{"formula": "a-Al2O3 with F coverage of 7.2 nm⁻²", "case": "surface Al atom (bonded to 4 O and F, and to O of the adsorbate; 1.9 Å below the adsorbate-free surface's top heavy atom) beside intact adsorbed N2O, adsorbed at a surface density of 0.90 × 10¹⁴ per cm²", "xc": "PBEsol ΔSCF on r²SCAN+rVV10 geometries", "remark": "its lab check passed, but had no case like this; one small patch, and a learned potential made the glass; the surface is metastable, as it has a lower form", "core-level Al 2p3/2 binding-energy shift (relative to the substrate's own line) [eV]": 0.82}
{"formula": "bare, unpassivated (110) RuAl", "case": "surface Al atom (bonded to 6 Ru and 4 Al, and to Pt of the adsorbate; 0.2 Å below the adsorbate-free surface's top heavy atom; one of 2 alike) beside intact adsorbed Pt(MeCp)Me3, adsorbed at a surface density of 1.00 × 10¹⁴ per cm²", "xc": "r²SCAN ΔSCF on r²SCAN+rVV10 geometries", "remark": "its lab check passed, but had no case like this; partly dissociated, with a bond stretched by over 18%; at best metastable, as a reacted form is lower", "core-level Al 2p3/2 binding-energy shift (relative to the substrate's own line) [eV]": 0.19, "initial-state part of the Al 2p3/2 shift (relative to the substrate's own line) [eV]": 0.27, "final-state (screening) part of the Al 2p3/2 shift (relative to the substrate's own line) [eV]": -0.08}
{"formula": "bare, unpassivated (110) NiAl", "case": "surface Al atom (bonded to 6 Ni and 3 Al, and to Cl of the adsorbate; 0.1 Å above the adsorbate-free surface's top heavy atom; one of 4 alike) beside intact adsorbed TiCl4, adsorbed at a surface density of 1.08 × 10¹⁴ per cm²", "xc": "r²SCAN ΔSCF on r²SCAN+rVV10 geometries", "remark": "its lab check passed, but had no case like this", "core-level Al 2p3/2 binding-energy shift (relative to the substrate's own line) [eV]": 0.41, "initial-state part of the Al 2p3/2 shift (relative to the substrate's own line) [eV]": 0.54, "final-state (screening) part of the Al 2p3/2 shift (relative to the substrate's own line) [eV]": -0.13}
{"formula": "hydroxylated α-cristobalite SiO2(101) (single silanols, 4.9 OH/nm²)", "case": "Al atom (in C3H7AlO; bonded to O, and to 2 O of the surface) of the adsorbed product of the step O-AlMe(OiPr)* + H → O-Al(OiPr)* + CH4 (earlier: AlMe2(OiPr) monomer binds at O-H and loses Me as CH4), adsorbed at a surface density of 0.61 × 10¹⁴ per cm²", "xc": "HSE06 ΔSCF on r²SCAN+rVV10 geometries", "remark": "not checked against measurements; the product may have lower forms", "core-level Al 2p3/2 binding-energy shift (relative to Al bonded to O and 2 C in gaseous AlMe2(OiPr)) [eV]": 0.60}